Simulation summary

crystal; space group; case; theory; specific surface energy [J/m²]
Al2 Ba1 Pd1 Pt1; Cmme; (110) facet, 8.9-Å-thick slab; MACE-MPA-0 (machine-learned potential); 0.8